Within PET-OMAD-S (machine-learned potential), Cs₂InH₅ (space group P4/mmm, No. 123) is found to have a formation energy from the elements of -0.13 eV per atom. Within PBEsol, Lu₂NBi (space group P4/nmm, No. 129) is found to have a formation energy from the elements of -1.30 eV per atom. Within MACE-MPA-0 (machine-learned potential), Na2BaNb2O7 (space group I4/mmm) is found to have a formation energy from the elements of -2.65 eV per atom. Ag₈Sn₃ (space group C2/m, No. 12) was studied in LDA (remark: doubtful: it includes the strain energy of another functional's geometry), where its formation energy from the elements equals 0.00 eV per atom. TiNb2CoCu6 (space group P4mm) was studied in PBEsol, where its formation energy from the elements equals 0.02 eV per atom. Mg₂Y₆N (space group Fm3̄m, No. 225) was studied in PBEsol, where its formation energy from the elements equals -0.41 eV per atom. Within PBEsol, InAl2P2As (space group Imm2) is found to have a formation energy from the elements of -0.41 eV per atom. Mg₂LuAu₂Ga₂ (space group R3̄m, No. 166) was studied in PET-OMat-S (machine-learned potential), where its formation energy from the elements equals -0.54 eV per atom. C₄H₆Cl₁₀Si₄ (space group P1̄, No. 2) was studied in rVV10, where its formation energy from the elements equals -0.84 eV per atom. FrKLiAuTe2 (space group P3m1) was studied in BEEF-vdW, where its formation energy from the elements equals -0.85 eV per atom. Within BEEF-vdW, C₁₈H₈N₄Te₂ (space group C2/m, No. 12) (remark: doubtful: it includes the strain energy of another functional's geometry) is found to have a formation energy from the elements of 0.14 eV per atom. Within PBEsol, ordered Mg₀.₇₅Zn₀.₂₅Ge₀.₅Si₀.₅O₃ (space group P1, No. 1) is found to have a formation energy from the elements of -2.42 eV per atom. IrAu₅ (space group Cmmm, No. 65) was studied in r2SCAN-L (remark: doubtful: it includes the strain energy of another functional's geometry), where its formation energy from the elements equals 0.25 eV per atom. Al₂P₂SnO₈ (space group P3̄, No. 147) was studied in rev-vdW-DF2, where its formation energy from the elements equals -1.89 eV per atom. NbMo₂Se₄Te₂ (space group P3m1, No. 156) was studied in rev-vdW-DF2, where its formation energy from the elements equals -0.58 eV per atom. ordered Hf₀.₅Zr₀.₅WSi₂ (space group Pmmm, No. 47) was studied in r2SCAN+SOC, where its formation energy from the elements equals -0.09 eV per atom. Within LAK, TaTi₄W₅ (space group P4/mmm, No. 123) (remark: doubtful: it includes the strain energy of another functional's geometry) is found to have a formation energy from the elements of 0.17 eV per atom. Fe₉Se₁₀ (space group P1̄, No. 2) was studied in PBEsol (remark: doubtful), where its formation energy from the elements equals -0.15 eV per atom. ordered Ge₀.₅Sn₀.₅STe (space group P3̄m1, No. 164) was studied in BEEF-vdW, where its formation energy from the elements equals -0.02 eV per atom. Within HSE06, AgFeS₂ (space group I4̄, No. 82) is found to have a formation energy from the elements of -0.48 eV per atom. Mn₄FePtCo₄ (space group P4mm, No. 99) was studied in r2SCAN, where its formation energy from the elements equals -0.13 eV per atom. Within PBEsol, SrTeSe₂ (space group P4mm, No. 99) is found to have a formation energy from the elements of -0.97 eV per atom. Within HSE06, Ca₃ScNSb₂ (space group Immm, No. 71) (remark: doubtful: it includes the strain energy of another functional's geometry) is found to have a formation energy from the elements of -1.29 eV per atom. Within MACE-MPA-0 (machine-learned potential), PuGe (space group Pnma, No. 62) (remark: doubtful: it relaxed to a cell whose proportions differ from the given one's by over 8%) is found to have a formation energy from the elements of -0.55 eV per atom. Within MACE-MPA-0 (machine-learned potential), NiPdTi₂ (space group Pm, No. 6) (remark: doubtful) is found to have a formation energy from the elements of -0.42 eV per atom. Zr₂Mn₃Sb₄ (space group P2/m, No. 10) was studied in PBE, where its formation energy from the elements equals -0.21 eV per atom. Within r2SCAN, CaAuZn₂Ge (space group I4mm, No. 107) is found to have a formation energy from the elements of -0.51 eV per atom. Within r2SCAN, ordered Ta₀.₅Nb₁.₅RuSi₂ (space group Cm, No. 8) is found to have a formation energy from the elements of -0.66 eV per atom. Rb₂CuCrI₆ (space group P3̄m1, No. 164) was studied in HSE06, where its formation energy from the elements equals -1.03 eV per atom. PbZn₄S₅ (space group I4/mmm, No. 139) was studied in PBEsol, where its formation energy from the elements equals -0.43 eV per atom. Within PET-OMAD-S (machine-learned potential), MgCdZnSe₃ (space group Imm2, No. 44) is found to have a formation energy from the elements of -0.80 eV per atom. SrCaSn2O6 (space group P4/mmm) was studied in LDA (remark: doubtful: it includes the strain energy of another functional's geometry), where its formation energy from the elements equals -2.49 eV per atom.